DFT results

HSEsol run on Ge2SnS2Te in #8 finished: computed bandgap = 0.5 eV
r²SCAN run on HfMo3CN3 in #38 (remark: doubtful) finished: E_form = -0.6 eV per atom
HISS run on VInO2 in #166 finished: net spin moment = 0.5 μ_B/atom
PBEsol+SOC run on GdTaO4 in #13 finished: largest atomic spin magnetic moment = 6.742 μ_B, maximum magnitude of the site-projected orbital moment = 0.015 μ_B
PET-MAD-S 1.6 (machine-learned potential) run on B3N2P in #119 finished: compression modulus = 252 GPa
r²SCAN run on CsCl-type RhIn in #221, +1.6% (110) biaxial strain (remark: without LO-TO splitting) finished: maximum zone-center phonon frequency (no LO-TO splitting) = 183 cm-1
r2SCAN+D3(BJ) run on Nb2CSeTe in #8 finished: unit-cell edge length a = 5.816 Å, lattice parameter b = 3.364 Å, unit-cell parameter c = 9.363 Å, density = 7.332 g/cc, average nearest-neighbor distance = 2.435 Å, mean interatomic distance between selenium and its 3 nearest neighbouring atoms = 2.613 Å
r²SCAN run on In3Sn in #221 finished: E_form = 0.1 eV per atom
r²SCAN run on Ga5Sc3N8 in #156 finished: V/N = 12 A^3/atom
r²SCAN run on PdP2 in #15, uniaxially strained by -0.8% along [001] finished: strain energy = 1.051 meV atom⁻¹, stress along the uniaxial loading direction (positive for tension) = -2.481 GPa
r²SCAN run on MgCdHg3S5 in R3m finished: computed minimum vertical band gap = 0.535 eV
MACE-MPA-0 (machine-learned potential) run on SrZn2Ge2 in #12 (remark: doubtful) finished: E_form = -0.4 eV per atom
r²SCAN run on SrCaSSe in #160 finished: V/N = 27 A^3/atom
HSE run on Zr2N in #166 finished: density of states within about 0.2 eV of the Fermi energy = 0.571 states/eV per atom, average electron speed at the Fermi level = 4.873 10⁵ m/s
r²SCAN run on Ti6HfAl in #187 finished: V/N = 18 A^3/atom
r²SCAN run on Ba2Pd3Ga in #25 finished: density of states within about 0.2 eV of the Fermi energy = 0.445 states/eV per atom
PET-OMat-S (machine-learned potential) run on Ga2AlBN4 in #111 (remark: without LO-TO splitting) finished: maximum zone-center phonon frequency (no LO-TO splitting) = 736 cm-1
DFT-LDA run on Ba2Sr2Ti2Se7S in #1 finished: conduction-band effective mass = 1.67 m_e
HSE run on InAl2Bi3 in #44 finished: computed bandgap = 0.0 eV
HSE run on GaAl3P3Sb in #38 finished: conduction-band effective mass = 0.30 m_e
PBEsol+U run on Co2P2SeS in #4 finished: mean electronic dielectric constant ε∞ = 18.52, polarization-averaged long-wavelength refractive index = 4.303
SCAN run on ZrVIr in #74 finished: computed bandgap = 0.0 eV
HSE run on SnZrSi2O7 in C2, on the lattice of SnZrGe2O7 finished: frequency of the lowest Γ-point optical mode (negative values denote imaginary frequencies) = -41.23 cm-1
r²SCAN run on TiRhNiCu in Pmmm, on the lattice of HfRhNiCu finished: computed bandgap = 0.0 eV